## ScAgZrS4 in Imma, neutral Zr vacancy, 28-atom cell
HSE06 results
theoretical widest DOS gap near the Fermi level E_F: 1.339 eV
theoretical highest occupied to lowest unoccupied eigenvalue gap: 0.000 eV

## Al2 In5 Sb7 in P1, No. 1
optB88-vdW results
theoretical highest occupied to lowest unoccupied eigenvalue gap: 0.000 eV